Computed values

compound & functional & optical dielectric constant ε_∞ at the center of a thin slab, perpendicular to the surface \\
\hline
α-cristobalite SiO2(101) slab with a surface Cl density of 4.9 atoms/nm² & r2SCAN on r2SCAN+rVV10 geometries & 2.2 \\